Crystal & Case & Theory & Remark & b(¹⁰⁷Ag) (A∥ = a + 2b) [MHz] \\
\hline
tetragonal germanium dioxide & silver replacing germanium (AgGe), charge 0, spin 1/2, about D2h symmetry, nucleus: Ag with 6 O at 1.96 to 2.05 Å, part of the defect and with the most spin & hybrid DFT (HSE06) & transition-metal guests' couplings missed their lab check; the orbital term is left out, and may be large & -29.3 \\